DFT results

hybrid DFT (HSE06) predicts that Al3Zr3N in Fd-3m has an enthalpy of formation of -0.93 eV atom⁻¹.
r2SCAN0 predicts that SnHf16Ba15O48 in R3m (no spin) has an enthalpy of formation of -3.64 eV atom⁻¹.
DFT (r2SCAN) gives NpSc2O6 in P321 an enthalpy of formation of -3.46 eV atom⁻¹.
DFT (r2SCAN) predicts that MnNi9Ga2 in P4/mmm has an enthalpy of formation of -0.25 eV atom⁻¹.
DFT (r2SCAN) predicts that Zr3Ra4O10 in I4/mmm has an enthalpy of formation of -3.42 eV atom⁻¹.
r2SCAN+rVV10 predicts that AgPN2 in I-42d has an enthalpy of formation of -0.23 eV atom⁻¹.